First-principles data

Calculations on an In atom (neighbours O at 2.04, 2.09, 2.14 and 2.17 Å; nearest metal Zn at 3.25 Å; 2.22 Å from the defect) at an O vacancy (charge +2; the missing O was bonded to 2 In and 1 Ga; nearest metals In at 2.2 Å, Ga at 2.7 Å, Zn at 2.7 Å, In at 2.7 Å and Zn at 3.0 Å) in a-InGaZnO (In:Ga:Zn = 2:1:1) with DFT (r2SCAN) (remark: such values missed their lab check, which had only other elements; a learned potential made the glass) yield a ¹¹⁵In quadrupolar coupling constant C_Q of 239 MHz and an electric-field-gradient (EFG) asymmetry η of 0.72.

With r2SCAN-D4//ωB97X-D3(BJ), we obtain for the gas-phase reaction of Ru(CO)4 with CH3CH2I giving the oxidative-addition product Ru(C2H5)I(CO)4 (remark: the same calculation in ωB97M-V missed its lab check on activation energies; backside and radical paths weren't searched) a H(TS) − H(separated reactants) at 298 K on the singlet (S = 0) surface of 39.6 kJ/mol.

Calculations on the reaction B-N + HF → B-F + H-N of one molecule with one B-N bond in amorphous SiBCN with 8% H (modelled as Si28B24N54C8H10) (at one 1.44 Å bond picked for a low transition state, with the attacked B bonded to 3 N, and the leaving N to 1 H, 1 B and 1 Si at angles of 116° and 118° to the bond) with transition-state theory on r2SCAN+rVV10 (remark: not checked against measurements; the glass is a bond-switching model; this glass's gap and easiest reactions may be those of defects; may be several orders of magnitude too high; the highest of 2 saddles; the attacked bond doesn't fully break; no tunnelling or back reaction) yield an intrinsic rate constant at 25 °C with the molecule in place at the bond (log10 of the value in s⁻¹) of 4.8 and a log10 of the reaction rate per bond in s⁻¹ at 25 °C, in equilibrium with the gas at 1 bar of 4.8.

With transition-state theory on HSE06-D3(BJ)//r2SCAN+rVV10, we obtain for the reaction Ge-H* + MoO2Cl2 → Ge-MoO2Cl* + HCl (ligand exchange on a hydrogen-ended surface) on H-ended Ge(111), one H bonded to each top-layer Ge atom (periodic surface cell, 1.25 nm²) (remark: not checked against measurements) a log10 of the rate constant in s⁻¹ from the adsorbed state at 300 °C of 3.1 and a log10 of the rate constant in s⁻¹ from the adsorbed state at 400 °C of 4.5.

Calculations on an O atom (bonded to C; one of 3 alike) of intact adsorbed Mo(CO)6 on clean Mo(110) (adsorbed at a surface density of 0.89 × 10¹⁴ per cm²) with r2SCAN+rVV10 (remark: partly dissociated, with a bond stretched by over 18%) yield an O–C bond length of 1.14 Å and a vertical offset Δz from the highest non-H atom of the pre-adsorption surface of 4.3 Å.

Calculations on the wet-etch step in which HF in water breaks the Si-N bond of the SiCN cluster model Si(NH2)3-NHSi(CH3)3 (3 additional explicit water molecules, 1 M etchant, associative mechanism) with r2SCAN-D4/SMD//B3LYP-D4 (remark: this method missed its lab check; probably overstates the barrier, as another protonated group would leave first; ωB97M-V's Si-N barriers are far below those from measured etch rates) yield a Gibbs free energy barrier at 25 °C (largest rise from the reactants or any preceding minimum) of 43.9 kJ/mol and a decadic logarithm of the Eyring–Polanyi rate per bond in s⁻¹ at 25 °C with etchant at 1 mol dm⁻³ of 5.1.

Calculations on C substituting for Se in free-standing monolayer 1T-HfSe2 with dielectric-dependent range-separated hybrid r2SCAN (remark: such values missed their lab check) yield an E(+2/+1) - E_VBM of 0.24 eV, an E_CBM - E(+2/+1) of 1.81 eV and an ε(+2/+1) vs. vacuum of -6.25 eV.

With DFT (r2SCAN), we obtain for an H atom (neighbours Zn at 1.75 Å (which has 4 O), In at 2.12 Å (5 O); nearest O at 2.40 and 2.56 Å) with the most spin in its sphere at interstitial H (charge 0; as H on metal; nearest metals Zn at 1.7 Å, In at 2.1 Å, Zn at 3.0 Å, Zn at 3.3 Å and In at 3.4 Å) in amorphous oxide of In and Zn in the atomic ratio 2:1 (remark: a learned potential made the glass; the structure isn't a minimum in HSE06; this form is never the stable one in HSE06) a s-orbital spin population in the atom's PAW sphere of 0.197 electrons.

With HSE06 on r2SCAN geometries, we obtain for an In atom (bonded to 5 O; to 6 O without the defect; 2.58 Å from the defect) at an O vacancy holding two H (charge +2; as one H on metal and a hydroxyl; the missing O was bonded to 4 In; nearest metals In at 2.1 Å, In at 2.5 Å, In at 2.8 Å, In at 2.9 Å and In at 3.5 Å) in amorphous In2O3 (a-In2O3) (remark: such values missed their lab check, which had only other elements; a learned potential made the glass) a ¹¹⁵In quadrupolar coupling constant C_Q of 123 MHz.

With harmonic transition-state theory on optB88-vdW//rev-vdW-DF2, we obtain for the reaction Ir(CH2CHCH2)(CO)2* → Ir(CH2CHCH2)(CO)* + CO* on Si-terminated IrSi(011) (axes b < a < c) (remark: the same calculation in rev-vdW-DF2 missed its lab check on barriers; the barrier may be too low, as DFT didn't follow the whole path) a decadic logarithm of the forward rate coefficient in s⁻¹ at 200 °C of 6.6, a decadic logarithm of the forward rate coefficient in s⁻¹ at 300 °C of 7.7, a decadic logarithm of the forward rate coefficient in s⁻¹ at 400 °C of 8.4 and a lg(k_rev/s⁻¹) at 300 °C, site-normalised, unit coverages of 5.3.

With ωB97M-V/SMD//B3LYP-D4, we obtain for the aqueous cleavage of the In-P bond of InCl2(H2O)-PH2 (a cluster model of InP) by HBr (3 further explicit waters, etchant at 1 mol/L, its parts already together, a path on which the metal first binds the new group) (remark: this method missed its lab check; the metal has fewer neighbors than in many solids, so may react far more easily than its film; the metal may hold too few waters; ωB97M-V's barriers on metals are below measured ones) a gas-phase electronic contribution to the activation free energy at 25 °C of 33.2 kJ/mol, an implicit solvation term in ΔG‡ (25 °C) of 19.7 kJ/mol, a zero-point correction to the Gibbs free energy barrier at 25 °C of -9.2 kJ/mol, a thermal enthalpy contribution to ΔG‡ at 25 °C of -2.2 kJ/mol and an entropic contribution (−TΔS‡) to the Gibbs free energy of activation at 25 °C of 5.2 kJ/mol.

With rev-vdW-DF2//r2SCAN+rVV10, we obtain for the reaction O-[C4H12NSi]* + MoF6 → O-MoF5* + [C4H12NSi]F at a full inhibitor layer of bis(dimethylamino)dimethylsilane (bound by SiMe2(NMe2)2 + H* → SiC4H12N* + C2H7N; 1.8 per nm²), less one molecule per cell, on OH-terminated amorphous Al2O3 (7.2 OH nm⁻²) (simulation cell cross-section 1.11 nm²) (remark: not checked against measurements; from a constrained structure, not a true saddle; one patch of a glass that a learned potential made; the slab has a lower form) an E_TS − E(separated reactants) of 0.16 eV and an activation barrier from the adsorbed state of 1.02 eV.